Calculated properties

Mg16AuAl12 (Cm) was studied in r²SCAN, where its elastic constant (C46) equals -2.1 GPa.
C13H22SSi2 (P-1, No. 2) was studied in r2SCAN+rVV10, where its elastic constant (C11) equals 12.0 GPa, its elastic constant (C12) equals 3.8 GPa, its elastic constant (C13) equals 5.0 GPa, its elastic constant (C22) equals 13.9 GPa, its elastic constant (C23) equals 4.0 GPa and its elastic constant (C33) equals 24.0 GPa.